[DFT (r2SCAN)] (311)-oriented face-centered cubic platinum surface, 7.1 Å film: density of states within about 0.2 eV of the Fermi level = 1.536 states/eV per atom
[HSE06+D3(BJ)] ordered GaTe0.375S0.625 [P1, #1], Se_S (site 4 of 5), 1 in 10 (remark: doubtful: the cell isn't fully relaxed): calculated widest gap near the Fermi level = 1.215 eV, calculated gap between filled and empty levels = 1.215 eV
[HISS] Li2EuGeS4 [I-42m], (100) surface, 6.5 Å film: ionization potential = 6.59 eV
[SCAN+rVV10] Ag1 As1 Cs2 [Cmcm, #63], Cu_i^{0}, 32-atom cell, from the pure elements (remark: doubtful: it includes the strain energy of another functional's geometry): defect formation energy = 1.84 eV
[DFT (PBEsol)] (100)-oriented ordered Mg0.4Zn0.6Se surface [I-4m2, #119], 4.1 Å film: surface energy = 0.37 J/m²
[r2SCAN+D3(BJ)] iron germanium telluride (Fe3GeTe2) [P63/mmc, #194]: lattice constant a = 4.034 Å, lattice constant c = 16.54 Å, density = 7.060 g/cm³, mean distance to the nearest neighbour = 2.455 Å, mean spacing of the layers = 8.269 Å [experiment: a = 4.03, c = 16.343 Å (hexagonal), density 7.3 g/cm³ (hexagonal, calculated from X-ray cell)]
[HSE12s] CaMgY2 [P4/mmm], (110) surface, 7.9 Å film: density of states within about 0.2 eV of the Fermi level = 0.997 states/eV per atom
[DD-r2SCANH] NaLaC2O6 [Pmc21], Lu substituting for La, 1 in 4: calculated widest gap near the Fermi level = 8.695 eV, calculated gap between filled and empty levels = 8.695 eV